Computed values

compound	space group	case	method	remark	result
Cr8O21	P-1, #2	-	r2SCAN	-	compression modulus 30 GPa
Cu16Mg7TiSn8Te32	I-42m, #121	-	r²SCAN+rVV10	the magnetic order is undecided	largest local moment 1.41 Bohr magnetons; μ_0M 0.01 T; energy of the lowest non-ferromagnetic order relative to the ferromagnetic state -1 meV per magnetic atom
NdPt5	P6/mmm, #191	(11-21) surface plane	BEEF-vdW, on RPBE's structures	-	ΔE_ads of O* (DFT, BEEF-vdW) 0.24 eV
B6O	R-3m	-	r²SCAN+rVV10	-	E_form -0.76 eV atom⁻¹
SnSi2O6	C2/c	-	G0W0@r²SCAN (with r²SCAN's spin-orbit coupling added)	-	calculated min. direct gap (G0W0, incl. SOC) 6.76 eV; calculated ΔE_g (direct minus fundamental, SOC-corrected G0W0) 0.07 eV
yttrium aluminum garnet (Y3Al5O12)	-	-	r²SCAN for the defects, against the other code's G0W0 band edges	-	p-type Fermi-level pinning energy relative to the G₀W₀ valence band maximum 1.66 eV; n-type pinning energy below the G0W0 conduction band minimum 0.18 eV
kesterite copper magnesium tin selenide	-	(110) surface plane	r2SCAN	-	surface energy σ 0.75 J m⁻²
Nb3Al2C	P4132	(211) surface	r2SCAN	-	surface energy σ 2.53 J m⁻²